First-principles data

Q: What does PBE0-D3(BJ)/SMD//B3LYP-D4 with no outer waters give for Cu(C2H8N2)(H2O)+ + C2H8N2 = Cu(C2H8N2)2+ + H2O (aqueous) (ligand, in any protonation state: ethylenediamine) (remark: the same calculation in ωB97M-V/SMD missed its lab check; the method's mean absolute error on like measurements is 8.8 log units)?
A: The log10 of the association constant at 25 °C is 7.8.

Q: What does PBE0-D3(BJ)/SMD//B3LYP-D4 with 12 explicit outer waters give for the aqueous equilibrium [FeCl3(H2O)3]⁻ + Cl⁻ ⇌ [FeCl4]²⁻ + 3 H2O (remark: the same calculation in ωB97M-V/SMD missed its lab check; the method's mean absolute error on like measurements is 2.2 log units)?
A: The log10 of the association constant at 25 °C is -2.8.

Task: estimate the ωB97M-V/C-PCM//B3LYP-D4 with no outer waters result for the displacement of 2 H2O from [VOF2(H2O)3] by F⁻ to yield [VOF3(H2O)]⁻ in water (remark: the same calculation in ωB97M-V/SMD missed its lab check).
Answer: log10 of the association constant at 25 °C 17.7

Q: What does PBE0-D3(BJ)/SMD//B3LYP-D4 with no outer waters give for the ligand exchange [Al(H2O)6]³⁺ + Br⁻ → [AlBr(H2O)5]²⁺ + H2O in water (remark: the same calculation in ωB97M-V/SMD missed its lab check; the method's mean absolute error on like measurements is 8.8 log units)?
A: The log10 of the association constant at 25 °C is 3.0.

Task: estimate the PBE0-D3(BJ)/SMD//B3LYP-D4 with 12 explicit outer waters result for the aqueous equilibrium [FeCl(H2O)5]⁺ + Cl⁻ ⇌ [FeCl2(H2O)4] + H2O (remark: the same calculation in ωB97M-V/SMD missed its lab check; the method's mean absolute error on like measurements is 2.2 log units).
Answer: log10 of the association constant at 25 °C 0.8

Q: What does PBE0-D3(BJ)/SMD//B3LYP-D4 with 12 explicit outer waters give for the reaction of [Cu(H2O)6]²⁺ with NH3 in water to give [Cu(NH3)(H2O)4]²⁺ and 2 H2O (remark: the same calculation in ωB97M-V/SMD missed its lab check; the method's mean absolute error on like measurements is 2.2 log units)?
A: The log10 of the association constant at 25 °C is 8.5.

Q: What does DLPNO-CCSD(T)/CBS//B3LYP-D4 plus ωB97M-V/SMD solvation with no outer waters give for the aqueous equilibrium [Cd(H2O)7]²⁺ + C2H3N3 ⇌ [Cd(C2H3N3)(H2O)5]²⁺ + 2 H2O (ligand, in any protonation state: 1,2,4-triazole) (remark: the same calculation in ωB97M-V/SMD missed its lab check; the method's mean absolute error on like measurements is 9.5 log units)?
A: The log10 of the association constant at 25 °C is 3.0.

Task: estimate the r2SCAN-D4/SMD//B3LYP-D4 with no outer waters result for [Zn(H2O)6]²⁺(aq) + C2H4N4(aq) ⇌ [Zn(C2H4N4)(H2O)5]²⁺(aq) + H2O (ligand, in any protonation state: 3-amino-1,2,4-triazole) (remark: the same calculation in ωB97M-V/SMD missed its lab check; the method's mean absolute error on like measurements is 8.8 log units).
Answer: log10 of the association constant at 25 °C 1.7